DFT results

Ba2GeO4 in Pnma by r2SCAN -> cell volume per atom 20 Å3/atom
scandium gallium silicide Sc4Ga3Si in Pmm2 by r2SCAN -> cell volume per atom 19 Å3/atom
calcium hafnium tantalum nitride Ca3Hf3TaN8 in R-3m by r2SCAN -> cell volume per atom 14 Å3/atom
intermetallic Mg3Pd4Sn in I4/mmm by r2SCAN -> cell volume per atom 16 Å3/atom
Sr4SbSe2 in Cmcm by r²SCAN+rVV10 -> cell volume per atom 35 Å3/atom
TlBa2CuHgO5 in I4mm by r2SCAN -> cell volume per atom 18 Å3/atom
intermetallic YZr3 in P63/mmc by r2SCAN -> cell volume per atom 25 Å3/atom
scandium platinum gallium silicide ScPtGaSi in Amm2 by r2SCAN -> cell volume per atom 16 Å3/atom